Crystal  Case  Theory  Remark  Result
HF-induced Ge–O bond scission in GeF3-OSi(OH)3 (a cluster representing germanium silicate) in water  associative pathway, 3 additional explicit waters, etchant concentration 1 mol/L  LC-ωPBE-D3(BJ)/SMD//B3LYP-D4  this method missed its lab check; no saddle was found, so a constrained structure stands in for it  Gibbs free energy of the first transition state (Ge-O bond formation) relative to the separated reactants at 25 °C 20.7 kJ/mol
Ge–Si bond cleavage in GeH2(SiH3)-SiH3 (a cluster model of SiGe) by OH⁻ in aqueous solution  4 extra explicit H2O, [etchant] = 1 M, direct route, no adduct  r²SCAN-D4/SMD//B3LYP-D4  this method missed its lab check; no saddle was found, so a constrained structure stands in for it  free energy of activation for the first step (Ge–O bond formation with Ge–Si bond scission and H transfer) measured from the separated reactants at 25 °C 126.5 kJ/mol
Si–Si bond scission by HF2⁻ in water for the silicon model cluster SiF3–SiH2SiH3  associative pathway, 3 additional explicit waters, etchant concentration 1 mol/L  LC-ωPBE-D3(BJ)/SMD//B3LYP-D4  this method missed its lab check; no saddle was found, so a constrained structure stands in for it  Gibbs free energy of the first transition state (Si-F bond formation) relative to the separated reactants at 25 °C 31.2 kJ/mol
the aqueous cleavage of the Sn-O bond of Sn(OH)3-OSn(OH)3 (a cluster model of SnO2) by F⁻  3 further explicit waters, etchant at 1 mol/L, a path on which the metal first binds the new group  ωB97M-V/C-PCM//B3LYP-D4  this method missed its lab check; includes the metal's uptake of water; the metal may hold too few waters; forms with a further bridge, which can be much lower, were left out  Gibbs free energy difference ΔG at 25 °C of transition state 1 (Sn-F formation accompanied by H transfer) with respect to the sum of the isolated reactants -82.7 kJ/mol; ΔG(separated reactants → intermediate) at 25 °C, with the bond still intact and a new ligand other than water on the metal -142.2 kJ/mol; Gibbs energy of the Sn–O cleavage transition state (TS2) at 25 °C measured from the reactants at infinite separation -99.5 kJ/mol
aqueous cleavage of the Ge-Ge bond of GeH2-Ge on an edge of a ten-atom cage cut from germanium and capped with H, as on a (100) face (a cluster model of germanium) by HF2⁻  3 extra explicit H2O, [etchant] = 1 M, direct route, no adduct  ωB97M-V/SMD//B3LYP-D4  this method missed its lab check; no saddle was found, so a constrained structure stands in for it  free energy of the first TS referenced to the isolated reactants, Ge-F forming, Ge-Ge breaking, 2 H transferred, T = 25 °C 139.0 kJ/mol
aqueous cleavage of the Ge-Ge bond of Ge(OGeH3)(GeH3)2-GeH3 (a cluster model of germanium under its native oxide) by F⁻  3 extra explicit H2O, [etchant] = 1 M, direct route, no adduct  r²SCAN-D4/SMD//B3LYP-D4  this method missed its lab check; no saddle was found, so a constrained structure stands in for it  TS1 Gibbs energy minus the sum of the isolated reactant Gibbs energies (Ge-F formation, Ge-Ge scission, T = 25 °C) 118.8 kJ/mol
Zr–O bond cleavage in Zr(OH)3-OZr(OH)3 (a cluster model of ZrO2) by H3PO4 in aqueous solution  1 further explicit water, [etchant] = 1 M, path with the metal binding the incoming group first  LC-ωPBE-D3(BJ)/SMD//B3LYP-D4  this method missed its lab check; in ωB97M-V/SMD it lies below a neighboring minimum, so is no barrier from that side; includes the metal's uptake of water; the metal may hold too few waters; forms with a further bridge, which can be much lower, were left out  Gibbs free energy of the first transition state (Zr-O bond formation) relative to the separated reactants at 25 °C -46.1 kJ/mol
aqueous cleavage of the In-O bond of In(OH)2(H2O)-OZn(OH)(H2O)2 (a cluster model of an oxide of In, Ga, Zn or Sn, such as IGZO or ITO) by HF with H3O⁺  3 additional explicit water molecules, 1 M preassociated etchant, incoming ligand binds to the metal first  ωB97M-V/SMD//B3LYP-D4  this method missed its lab check; includes the metal's uptake of water; the metal may hold too few waters; forms with a further bridge, which can be much lower, were left out  Gibbs free energy of the first transition state (In-F bond formation) relative to the separated reactants at 25 °C -91.2 kJ/mol; ΔG(separated reactants → intermediate) at 25 °C, with the bond still intact and a new ligand other than water on the metal -127.0 kJ/mol; ΔG‡ of the second TS (In–O scission with H transfer, 25 °C) measured from the separated reactants -78.9 kJ/mol; Gibbs energy ΔG of the post-reactive complex relative to the reactants at infinite separation (25 °C) -105.7 kJ/mol
the aqueous cleavage of the Si-N bond of SiF3-NHSiH3 (a cluster model of silicon nitride) by HF2⁻  6 further explicit waters, etchant at 1 mol/L, associative path  LC-ωPBE-D3(BJ)/SMD//B3LYP-D4  this method missed its lab check; in ωB97M-V/SMD it lies below a neighboring minimum, so is no barrier from that side; the vibrations don't confirm a saddle  Gibbs free energy of the first transition state (Si-O bond formation) relative to the separated reactants at 25 °C 25.0 kJ/mol
cleavage of the Si–O bond in Si(OH)3-OH by aqueous H2PO4⁻  associative pathway, 3 additional explicit waters, etchant concentration 1 mol/L  PBE0-D3(BJ)/SMD//B3LYP-D4  this method missed its lab check  Gibbs free energy of the first transition state (Si-O bond formation) relative to the separated reactants at 25 °C 38.6 kJ/mol; Gibbs free energy of the first intermediate (adduct) relative to the separated reactants at 25 °C 37.6 kJ/mol; ΔG(TS2, 2 H transfers) vs. separated reactants at 25 °C 54.2 kJ/mol; relative Gibbs energy of the adduct INT2 (25 °C, separated reactants as zero) 48.0 kJ/mol; Gibbs free energy change for forming the third intermediate (adduct) from the isolated reactants at 25 °C 45.8 kJ/mol
reaction of H3O⁺(aq) with the SiO2 model cluster SiF3-OSiH3 that hydrolyzes the Si–O bond  associative pathway, 2 additional explicit waters, etchant concentration 1 mol/L  ωB97M-V/C-PCM//B3LYP-D4  this method missed its lab check; the vibrations don't confirm a saddle; probably too high, as the hydronium must stay beside the bond  Gibbs free energy of the first transition state (Si-O bond formation) relative to the separated reactants at 25 °C 71.9 kJ/mol
Si-N cleavage by F⁻(aq) + NH4⁺(aq) in Si(NHSiH3)2(OH)-NHSiH3 (SiN cluster model)  with 3 extra water molecules treated explicitly, 1 mol L⁻¹ preassembled etchant, via an associative pathway  r²SCAN-D4/SMD//B3LYP-D4  this method missed its lab check  Gibbs free energy of the first transition state (Si-F bond formation) relative to the separated reactants at 25 °C 42.6 kJ/mol; Gibbs free energy of the first intermediate (adduct) relative to the separated reactants at 25 °C 26.6 kJ/mol; relative free energy of the second transition structure (H transfer) at 25 °C, with the sum of the isolated reactants set to zero 34.9 kJ/mol; relative Gibbs energy of the adduct INT2 (25 °C, separated reactants as zero) 19.6 kJ/mol; Gibbs free energy of TS3 (Si-N bond cleavage) relative to the separated reactants at 25 °C 20.1 kJ/mol
Zr–N bond cleavage in Zr(OH)3-NH2 (a cluster model of the oxidized zirconium nitride surface) by F⁻ in aqueous solution  3 additional explicit H₂O, etchant at 1 mol L⁻¹, path starting with binding of the new group at the metal center  PBE0-D3(BJ)/SMD//B3LYP-D4  this method missed its lab check; includes the metal's uptake of water; the metal may hold too few waters  Gibbs free energy of the first transition state (Zr-F bond formation) relative to the separated reactants at 25 °C -34.3 kJ/mol
Si–Si bond cleavage by aqueous NH2O⁻ at the (100)-like SiF2-Si edge site of the H-terminated Si10 cage cluster  associative pathway, 3 additional explicit waters, etchant concentration 1 mol/L  ωB97M-V/SMD//B3LYP-D4  this method missed its lab check; no saddle was found, so a constrained structure stands in for it  Gibbs free energy of the first transition state (Si-O bond formation) relative to the separated reactants at 25 °C 24.7 kJ/mol; Gibbs energy of the fourth transition state relative to the separated reactants (Si-Si breaks, 25 °C) -48.7 kJ/mol
aqueous Si–Si oxidation with ClO⁻ as the oxidant at the Si(OH)F-Si edge unit of a Si(100) cluster model (ten-atom Si cage, dangling bonds saturated with hydrogen)  extra explicit H2O: 3, etchant: 1 mol/L, reaction type: multistep oxidation  ωB97M-V/SMD//B3LYP-D4  this method missed its lab check; no saddle was found, so a constrained structure stands in for it  Gibbs free energy of the first transition state (Si-O bond formation) relative to the separated reactants at 25 °C 21.6 kJ/mol
acid-mediated hydrolysis of the silicon–bromine bond by aqueous H3O⁺ on a halogen-etched silicon surface modeled as a Si(SiH3)3–Br cluster  associative pathway, 2 additional explicit waters, etchant concentration 1 mol/L  PBE0-D3(BJ)/SMD//B3LYP-D4  this method missed its lab check; in ωB97M-V/SMD it lies below a neighboring minimum, so is no barrier from that side; probably too high, as the hydronium must stay beside the bond  Gibbs free energy of the first transition state (Si-O bond formation) relative to the separated reactants at 25 °C 50.3 kJ/mol